Computed values

The reaction Hf(NMe2)4 → HfC8H24N4(H)* (in which the surface's O-H bond parts, with what it took from the surface in brackets; Hf(NMe2)4 = tetrakis(dimethylamido)hafnium) at a full inhibitor layer of acetylacetone (enol) (bound by Hacac + OH* → C5H7O2* + H2O; 3.3 per nm²), less one molecule per cell, on amorphous HfO₂ film surface with an areal OH density of 6.7/nm² (1.19 nm² cell) was studied in ωB97M-V//r²SCAN+rVV10 (remark: not checked against measurements; from a constrained structure, not a true saddle; one patch of a glass that a learned potential made; the top may be a constrained point on the way into the layer), where its apparent barrier (transition state vs. separated reactants) equals -0.45 eV and its ΔETS = ETS(with inhibitor) − ETS(without inhibitor), best site on each surface equals 2.19 eV.

The reaction Ru(tmm)(CO)3 → C7H5O3Ru* + H* (by C-H scission; Ru(tmm)(CO)3 = tricarbonyl(trimethylenemethane)ruthenium) at a full inhibitor layer of ethanol (bound by EtOH → C2H5O* + ½ H2; 4.2 per nm²) on clean Pt(111) (1.67 nm² cell) was studied in rev-vdW-DF2//r²SCAN+rVV10 (remark: not checked against measurements; the reference layer relaxed to a lower form), where its apparent barrier (transition state vs. separated reactants) equals 1.59 eV, its activation barrier from the adsorbed state equals 1.97 eV, its ΔETS = ETS(with inhibitor) − ETS(without inhibitor), best site on each surface equals 3.92 eV and its reaction energy from the separated reactants to the adsorbed products equals 1.10 eV.

Within ωB97M-V//r²SCAN+rVV10, the reaction N-H* + HfCp(NMe2)3 → N-Hf(C5H5)(NMe2)2* + HNMe2 (HfCp(NMe2)3 = (cyclopentadienyl)tris(dimethylamido)hafnium) at a full inhibitor layer of 1,2,4-triazole (bound by triazole + NH2* → C2H2N3* + NH3; 3.4 per nm²) on amorphous Si3N4 with 4.3 NH2 and 4.3 NH per nm² (1.16 nm² cell) (remark: not checked against measurements; an unconfirmed saddle; its edge-sharing tetrahedra may be unusually reactive; one patch of a glass that a learned potential made; the slab has a lower form) is found to have an apparent barrier (transition state vs. separated reactants) of -0.36 eV, an activation barrier from the adsorbed state of 0.62 eV and a ΔETS = ETS(with inhibitor) − ETS(without inhibitor), best site on each surface of 0.18 eV.

The reaction Ru(EtCp)2 → Ru(EtCp)* + EtCp* (Ru(EtCp)2 = bis(ethylcyclopentadienyl)ruthenium) at a full inhibitor layer of 3-hexyne (bound by hexyne → C6H9* + ½ H2; 2.7 per nm²) on clean Cu(111) (1.48 nm² cell) was studied in optB88-vdW//r²SCAN+rVV10 (remark: not checked against measurements; a surface atom is drawn up, over an unknown barrier; from a constrained structure, not a true saddle), where its apparent barrier (transition state vs. separated reactants) equals 2.56 eV, its activation barrier from the adsorbed state equals 3.36 eV and its ΔETS = ETS(with inhibitor) − ETS(without inhibitor), best site on each surface equals 2.79 eV.

The reaction O-H* + HfCl4 → O-HfCl3* + HCl at a full inhibitor layer of trimethoxy(propyl)silane (bound by Si(nPr)(OMe)3 + H* → SiC5H13O2* + CH4O; 2.3 per nm²) on monoclinic ZrO₂(1̄11), hydroxylated (4.5 bridging OH per nm²) (1.33 nm² cell) was studied in optB88-vdW//r²SCAN+rVV10 (remark: not checked against measurements; other bonds change too), where its apparent barrier (transition state vs. separated reactants) equals 0.70 eV, its activation barrier from the adsorbed state equals 1.15 eV, its ΔETS = ETS(with inhibitor) − ETS(without inhibitor), best site on each surface equals 2.81 eV, its reaction energy from the separated reactants to the adsorbed products equals 0.71 eV and its ΔE_rxn (separated reactants → separated products) equals -0.01 eV.

Within PBE0-D3(BJ) on r²SCAN+rVV10 geometries, the reaction Si-O + HF → Si-F + H-O of one molecule with one Si-O bond in low-density a-SiO₂ (at one 1.62 Å bond picked as typical, with the attacked Si bonded to 4 O, and the leaving O to 2 Si at an angle of 125° to the bond) (remark: barely checked against measurements; the glass is a bond-switching model; probably about 0.2 eV too low, to judge by coupled cluster on molecules; the attacked bond doesn't fully break) is found to have a relative TS energy ΔETS (w.r.t. the gas-phase reactant and guest-free glass) of 1.12 eV and an Ea (from the molecule's lowest state next to the bond) of 1.09 eV.

The reaction [C6H5N]H* + AlMe3 → [C6H5N]AlMe2* + CH4 (AlMe3 = trimethylaluminium) at a full inhibitor layer of aniline (bound by aniline + OH* → C6H6N* + H2O; 4.5 per nm²) on amorphous Al₂O₃ film surface with an areal OH density of 7.2/nm² (1.11 nm² cell) was studied in HSE06-D3(BJ)//r²SCAN+rVV10 (remark: not checked against measurements; one patch of a glass that a learned potential made; the slab has a lower form), where its apparent barrier (transition state vs. separated reactants) equals 1.59 eV, its activation barrier from the adsorbed state equals 2.10 eV, its reaction energy from the separated reactants to the adsorbed products equals 0.51 eV and its ΔE_rxn (separated reactants → separated products) equals 0.04 eV.

Within rev-vdW-DF2//r²SCAN+rVV10, the reaction Mo(PhEt)2 → C16H19Mo* + H* (by C-H scission; Mo(PhEt)2 = bis(ethylbenzene)molybdenum) at a full inhibitor layer of butylphosphonic acid (bound by BuPO3H2 → PC4H10O3* + ½ H2; 5.4 per nm²) on clean W(110) (1.48 nm² cell) (remark: not checked against measurements; from a constrained structure, not a true saddle) is found to have an apparent barrier (transition state vs. separated reactants) of 6.90 eV, an activation barrier from the adsorbed state of 7.47 eV and a ΔETS = ETS(with inhibitor) − ETS(without inhibitor), best site on each surface of 10.14 eV.

Within r²SCAN on r²SCAN+rVV10 geometries, the reaction Ge-O + H2O → Ge-OH + H-O of one molecule with one Ge-O bond in glassy GeO₂ (lowest found in a search over such bonds) (remark: barely checked against measurements; a learned potential made the glass; probably about 0.2 eV too low, to judge by coupled cluster on molecules) is found to have a relative TS energy ΔETS (w.r.t. the gas-phase reactant and guest-free glass) of 0.11 eV.

Within r²SCAN+rVV10, the reaction MoF6 → MoF6* (between the inhibitors) at a full inhibitor layer of aniline (bound by aniline → C6H6N* + ½ H2; 4.5 per nm²), less one molecule per cell, on bare TiN(100) slab (1.78 nm² cell) (remark: not checked against measurements; the top may be a constrained point on the way into the layer) is found to have an apparent barrier (transition state vs. separated reactants) of -1.51 eV.

The reaction Si-O + HCl → Si-Cl + H-O of one molecule with one Si-O bond in OSG (SiCOH) with one methyl group per Si atom (modeled as Si₂₂C₂₂O₃₃H₆₆) (at one 1.63 Å bond picked as typical, with the attacked Si bonded to 3 O and 1 C, and the leaving O to 2 Si at an angle of 133° to the bond) was studied in r²SCAN on r²SCAN+rVV10 geometries (remark: barely checked against measurements; the glass is a bond-switching model; probably about 0.2 eV too low, to judge by coupled cluster on molecules), where its relative TS energy ΔETS (w.r.t. the gas-phase reactant and guest-free glass) equals 1.48 eV and its Ea (from the molecule's lowest state next to the bond) equals 1.27 eV.

The reaction MoO2Cl2 → MoOCl2* + O* (dissociative adsorption) on clean Al(111) (1.10 nm² cell) was studied in rev-vdW-DF2//r²SCAN+rVV10 (remark: r2SCAN+rVV10 missed its lab check on barriers; a barrierless path may exist; a higher saddle may lie on the way; a lower path may exist; other bonds change too; the saddle covers only a later part of the step), where its apparent activation energy (TS relative to the separated reactants) equals -2.92 eV and its backward reaction barrier equals 1.13 eV.